formula, space group, system, method, remark, calculated band gap [eV]
K4Hf3TiS8, R-3m, -, PBEsol+DMFT, -, 0.00
In5AlAs6, P31m, "(10-10) surface, 12.7 Å film", r²SCAN+D3(BJ), -, 1.26
NiIrScMg(110) surface, F-43m, 11.0 Å film, vdW-DF3-opt2, -, 0.00
YLi3As2, -, "thin film exposing the (10-10) face, about 11 Å thick (on the ordered crystal's own axes), with Ag for the outermost Li", optB86b-vdW, doubtful: the gap is so narrow that the bands may be crossed or inverted, 0.13